Simulation summary

Q: What does DFT (PBEsol) give for polar orthorhombic Hf0.5Zr0.5O2 (space group 29) with cation-site Gd at 6.25% and compensating O vacancies on 1.56% of the O sublattice ((001) thin film under +3% biaxial strain, one quasirandom Hf15Zr15Gd2O63 supercell) (remark: not checked against measurements)?
A: The average clamped static dielectric constant is 28.9, the out-of-plane static relative permittivity of the film, strain-clamped is 30.1, the tr(ε∞)/3 is 5.23, the static dielectric constant along the long a axis at fixed strain is 22.9, the εb at fixed strain (static) is 33.9 and the polar-axis (c) static dielectric constant, strain-clamped is 30.1.

Q: What does r2SCAN+rVV10 give for Ca-doped monoclinic Hf0.5Zr0.5O2 (P21/c) with 3.12% of cation sites doped, charge-compensating O vacancies on 1.56% of O sites and uncompensated O vacancies on a further 3.12% (cell and ions relaxed to zero stress, single Zr16Hf15CaO61 SQS cell) (remark: not checked against measurements)?
A: The average clamped static dielectric constant is 19.4, the tr(ε∞)/3 is 5.26, the minimum principal value of the static relative permittivity tensor at fixed strain is 15.8, the intermediate principal static dielectric constant at constant strain is 19.8 and the largest principal low-frequency dielectric constant, clamped (fixed strain) is 22.5.

Q: What does DFT-LDA give for the tetragonal polymorph of HfO2 (P42/nmc) with 12.5% of its cation sites taken by La and 6.25% by W (cell and ions relaxed to zero stress, single Hf26La4W2O64 SQS cell) (remark: the same calculation in r2SCAN+rVV10 missed its lab check; the tetragonal cell is distorted, and is tetragonal only on average)?
A: The average clamped static dielectric constant is 35.9, the minimum principal value of the static relative permittivity tensor at fixed strain is 23.9, the intermediate principal static dielectric constant at constant strain is 37.7 and the largest principal low-frequency dielectric constant, clamped (fixed strain) is 46.0.

Task: estimate the DFT-LDA result for Be-substituted rocksalt MgO (1 Be_Mg per 16-f.u. cell) ((111) film clamped to the lattice of VN, space group Cm, pseudocubic axes a ≤ b ≤ c, single domain at 0 K and fixed strain) (remark: the same calculation in r2SCAN+rVV10 missed its lab check; r2SCAN+rVV10 misses the rise in permittivity seen in real (Be,Mg)O films).
Answer: Tr(ε_static)/3 9.45, out-of-plane static κ 10.2, static dielectric constant ε0 in the a direction 9.40, static dielectric constant along b 9.40 and c-axis static dielectric constant 9.55

Q: What does r2SCAN+rVV10 with PBEsol's Born charges and ε∞ give for the perovskite polymorph of SrTiO3 ((001) film clamped to the lattice of LaNiO3, space group I4cm, pseudocubic axes a ≤ b, single domain at 0 K and fixed strain) (remark: this method missed its lab check; the cell is polar, so this may be a frozen ferroelectric's response; omits the quantum motion that keeps real SrTiO3 non-polar)?
A: The Tr(ε_static)/3 is 76.3, the out-of-plane static κ is 48.4, the static dielectric constant ε0 in the a direction is 90.2, the static dielectric constant along b is 90.2 and the c-axis static dielectric constant is 48.4.

Task: estimate the DFT-LDA result for Nd-doped monoclinic HfO2 (P21/c) with Nd on 6.25% of cation sites and charge-compensating vacancies on 1.56% of O sites (epitaxially strained to the (001) plane of the polar phase at -2% biaxial strain, in its own lowest-energy orientation, single Hf30Nd2O63 SQS) (remark: not checked against measurements).
Answer: average clamped static dielectric constant 17.1, static κ normal to the film at fixed strain, long axis out-of-plane, 2-fold axis in-plane 14.8, tr(ε∞)/3 5.01, minimum principal value of the static relative permittivity tensor at fixed strain 14.6, intermediate principal static dielectric constant at constant strain 17.8 and largest principal low-frequency dielectric constant, clamped (fixed strain) 19.0

Q: What does DFT (PBEsol) give for polar orthorhombic HfO2 (space group 29) with cation-site La at 6.25% and compensating O vacancies on 1.56% of the O sublattice ((001) thin film under +1% biaxial strain, one quasirandom Hf30La2O63 supercell) (remark: not checked against measurements)?
A: The average clamped static dielectric constant is 24.4, the out-of-plane static relative permittivity of the film, strain-clamped is 24.8, the tr(ε∞)/3 is 5.10, the static dielectric constant along the long a axis at fixed strain is 21.8, the εb at fixed strain (static) is 26.7 and the polar-axis (c) static dielectric constant, strain-clamped is 24.8.

Q: What does r2SCAN meta-GGA give for polar orthorhombic ZrO2 (space group 29) with cation-site Tb at 6.25% and compensating O vacancies on 1.56% of the O sublattice (cell and ions relaxed to zero stress, single Zr30Tb2O63 SQS cell)?
A: The average clamped static dielectric constant is 26.9, the static dielectric constant along the long a axis at fixed strain is 21.7, the εb at fixed strain (static) is 27.8 and the polar-axis (c) static dielectric constant, strain-clamped is 31.2.

Q: What does DFT (PBEsol) give for monoclinic (P21/c) HfO2:Zr, 75% cation substitution, dopants in successive adjacent cation planes perpendicular to the polar phase's c direction (fully relaxed Zr24Hf8O64 supercell)?
A: The average clamped static dielectric constant is 20.0, the minimum principal value of the static relative permittivity tensor at fixed strain is 16.4, the intermediate principal static dielectric constant at constant strain is 20.8 and the largest principal low-frequency dielectric constant, clamped (fixed strain) is 22.9.

Task: estimate the r2SCAN+rVV10 result for tetragonal (P42/nmc) ZrO2 with Ga on 6.25% of the cation sites and F on 3.12% of the anion sites (stress-free, one quasi-random Zr30Ga2O62F2 cell) (remark: this method missed its lab check).
Answer: average clamped static dielectric constant 40.5, minimum principal value of the static relative permittivity tensor at fixed strain 17.8, intermediate principal static dielectric constant at constant strain 42.7 and largest principal low-frequency dielectric constant, clamped (fixed strain) 61.1

Task: estimate the DFT (PBEsol) result for Al-doped monoclinic HfO2 (P21/c) with 6.25% of cation sites doped, charge-compensating O vacancies on 1.56% of O sites and uncompensated O vacancies on a further 1.56% (cell and ions relaxed to zero stress, single Hf30Al2O62 SQS cell) (remark: not checked against measurements).
Answer: average clamped static dielectric constant 18.0, tr(ε∞)/3 5.00, minimum principal value of the static relative permittivity tensor at fixed strain 15.1, intermediate principal static dielectric constant at constant strain 18.4 and largest principal low-frequency dielectric constant, clamped (fixed strain) 20.4

Q: What does r2SCAN meta-GGA give for the tetragonal polymorph of HfO2 (P42/nmc) with 6.25% of its cation sites taken by Al and 6.25% by Nb (epitaxially strained to the (001) plane of the polar phase at 0% biaxial strain, in its own lowest-energy orientation, single Hf28Al2Nb2O64 SQS) (remark: the same calculation in r2SCAN+rVV10 missed its lab check; the tetragonal cell is distorted, and is tetragonal only on average)?
A: The average clamped static dielectric constant is 23.6, the static permittivity normal to the film at fixed strain, with its fourfold axis in the film's plane is 28.3, the minimum principal value of the static relative permittivity tensor at fixed strain is 16.3, the intermediate principal static dielectric constant at constant strain is 25.7 and the largest principal low-frequency dielectric constant, clamped (fixed strain) is 28.7.

Q: What does DFT-LDA give for Ga–Sc co-doped polar o-phase ZrO2 (Pca2_1) with Ga on 6.25% and Sc on 6.25% of cation sites, compensated by vacancies on 3.12% of O sites (cell and ions relaxed to zero stress, single Zr28Ga2Sc2O62 SQS cell) (remark: the polar phase is strongly distorted; linear only in small fields)?
A: The average clamped static dielectric constant is 42.6, the static dielectric constant along the long a axis at fixed strain is 21.2, the εb at fixed strain (static) is 31.2 and the polar-axis (c) static dielectric constant, strain-clamped is 75.4.

Q: What does r2SCAN meta-GGA give for Al,Ti-codoped m-ZrO2 (P21/c), 12.5% Al and 6.25% Ti per cation site, compensating V_O on 3.12% of O sites (cell and ions relaxed to zero stress, single Zr26Al4Ti2O62 SQS cell)?
A: The average clamped static dielectric constant is 20.5, the minimum principal value of the static relative permittivity tensor at fixed strain is 16.9, the intermediate principal static dielectric constant at constant strain is 20.2 and the largest principal low-frequency dielectric constant, clamped (fixed strain) is 24.5.

Q: What does r2SCAN+rVV10 give for polar orthorhombic (Pca21) ZrO2 with Mg on 9.38% of the cation sites and compensating vacancies on 4.69% of the O sites (stress-free, one quasi-random Zr29Mg3O61 cell) (remark: a more distorted form of the stress-free polar phase is lower)?
A: The average clamped static dielectric constant is 28.1, the static dielectric constant along the long a axis at fixed strain is 21.3, the εb at fixed strain (static) is 25.8 and the polar-axis (c) static dielectric constant, strain-clamped is 37.1.

Q: What does DFT-LDA give for Al-doped monoclinic HfO2 (P21/c) with Al on 6.25% of cation sites and charge-compensating vacancies on 1.56% of O sites (epitaxially strained to the (111) plane of the polar phase at 0% biaxial strain, in its own lowest-energy orientation, single Hf30Al2O63 SQS) (remark: not checked against measurements; the monoclinic phase is strongly distorted)?
A: The average clamped static dielectric constant is 28.5, the static relative permittivity perpendicular to the film, strain fixed, long axis ~55° and twofold axis ~55° from the normal, normal in its acute angle is 30.2, the tr(ε∞)/3 is 4.89, the minimum principal value of the static relative permittivity tensor at fixed strain is 17.1, the intermediate principal static dielectric constant at constant strain is 25.5 and the largest principal low-frequency dielectric constant, clamped (fixed strain) is 42.8.